DFT results

[DFT (PBEsol)] LaTaPO in P4/nmm, No. 129: electronic density of states near the Fermi level (within about 0.2 eV) = 0.409 states/eV per atom
[DFT (PBEsol)] Ti2Zr2GeSi in P4mm, No. 99 (remark: doubtful: the average over energy may be far from the value at the Fermi level itself, and can even change the other way): electronic density of states near the Fermi level (within about 0.2 eV) = 0.754 states/eV per atom
[AM05] TiZnAl in Immm, No. 71: electronic density of states near the Fermi level (within about 0.2 eV) = 0.387 states/eV per atom
[MS-PBEl] Cu3Ni in Pmm2, No. 25, using the Cu3Al cell parameters: electronic density of states near the Fermi level (within about 0.2 eV) = 0.510 states/eV per atom, mean magnitude of the group velocity on the Fermi surface = 4.472 10⁵ m/s
[MS-B86bl] Ag2CuAl in P4mm, No. 99: electronic density of states near the Fermi level (within about 0.2 eV) = 0.257 states/eV per atom, mean magnitude of the group velocity on the Fermi surface = 11.09 10⁵ m/s
[DFT (PBEsol)] Ge7C in Cm, No. 8: electronic density of states near the Fermi level (within about 0.2 eV) = 0.145 states/eV per atom, G_H = 47.23 GPa, VRH-averaged elastic modulus E = 118.2 GPa, ν_H = 0.251, H_V (empirical estimate) = 7.132 GPa, longitudinal sound speed in the polycrystalline material = 5.095 km s⁻¹
[DFT (r2SCAN)] IrNiGe4 in P4/mmm: electronic density of states near the Fermi level (within about 0.2 eV) = 0.279 states/eV per atom
[DFT (PBEsol)] SrHg2O3 in Immm, No. 71: electronic density of states near the Fermi level (within about 0.2 eV) = 0.219 states/eV per atom
[DFT (LDA)] Sn2Se3 in R-3m, No. 166, using the Sn2Te3 cell parameters (remark: doubtful): electronic density of states near the Fermi level (within about 0.2 eV) = 0.304 states/eV per atom
[DFT (r2SCAN)] Co2LiSn in Fm-3m, No. 225, using the Co2FeSn cell parameters: electronic density of states near the Fermi level (within about 0.2 eV) = 0.517 states/eV per atom, mean magnitude of the group velocity on the Fermi surface = 4.447 10⁵ m/s, largest on-site spin moment = 0.000 Bohr magnetons
[hybrid DFT (HSE06)] FeP2 in I4/mcm, No. 140: electronic density of states near the Fermi level (within about 0.2 eV) = 0.346 states/eV per atom
[HSEsol] Sr2CoIrIn4 in Amm2, No. 38: electronic density of states near the Fermi level (within about 0.2 eV) = 0.493 states/eV per atom